tetragonal Ba4CuAuBi2 in P4/mmm, tetragonal
functional: hybrid DFT (HSE06)
electron effective mass: 0.15 m_e

orthorhombic CaPb2Te3 in Immm, orthorhombic, uniaxial strain ε = -1% along [010]
functional: DFT-PBEsol
hole mass (harmonic mean over directions): 0.148 m_e
energy relative to the unstrained cell: 1.312 meV/atom
uniaxial stress, positive in tension: -1.233 GPa

monoclinic SrMg3SnN4 in Cm, monoclinic
functional: DFT-PBEsol
lowest optical phonon at the zone centre (negative if imaginary): 59.30 cm⁻¹

monoclinic Cd4Sn2S3Se3 in Cm, monoclinic
functional: MACE-MPA-0 (machine-learned potential)
volume: 23.7 Å³/atom

tetragonal K5AgO2Se in P4/mmm, tetragonal
functional: WC
formation energy: -1.16 eV/atom

trigonal CdTiSO6 in P-31c, trigonal
functional: PET-MAD-S 1.6 (machine-learned potential)
elastic constant C44: 42.00 GPa
Poisson's ratio (Hill average): 0.324
longitudinal speed of sound in a polycrystal: 6.825 km/s
transverse speed of sound in a polycrystal: 3.485 km/s
elastic Debye temperature: 528.2 K

triclinic Zn3PbHg2S6 in P1, triclinic
functional: AM05
remark: doubtful: it includes the strain energy of another functional's geometry
formation energy: -0.43 eV/atom

tetragonal Ag2Ir5 in I4/mmm, tetragonal
functional: DFT (r2SCAN)
calculated band gap: 0.00 eV

tetragonal KVF2Cl2 in P4/mmm, tetragonal
functional: vdW-DF-cx
magnetic moment: 0.33 μB/atom

GaSe2 in P1
functional: hybrid DFT (HSE06)
calculated smallest direct gap: 1.510 eV

Sr3TiFe2O9 in P4/mmm, +0.8% uniaxial strain along [110]
functional: TASK
magnetic moment: 0.53 μB/atom

tetragonal Ni5AgSe in P4/mmm, tetragonal, in the unit cell of Pd5AgSe
functional: hybrid DFT (HSE06)
density of states within about 0.2 eV of the Fermi level: 0.746 states/eV per atom

AlB3P4 in R3m
functional: GFN1-xTB (tight binding)
volume: 14.2 Å³/atom

orthorhombic Rb3ReO4 in Imm2, orthorhombic, uniaxial strain ε = +2.4% along [001]
functional: r2SCAN0
calculated band gap: 4.05 eV

Pd2Ga in C2/m
functional: PET-OMat-S (machine-learned potential)
shear modulus (Hill average): 30.78 GPa
Young's modulus (Hill average): 86.01 GPa
Poisson's ratio (Hill average): 0.397
longitudinal speed of sound in a polycrystal: 4.178 km/s
transverse speed of sound in a polycrystal: 1.727 km/s
elastic Debye temperature: 235.1 K

rhombohedral VPt2S6 in R-3, rhombohedral, in the ferromagnetic phase
functional: rVV10
density of states within about 0.4 eV of the Fermi level: 0.469 states/eV per atom
spin polarisation near the Fermi level: 76.01 %
largest spin moment on one atom: 1.204 μB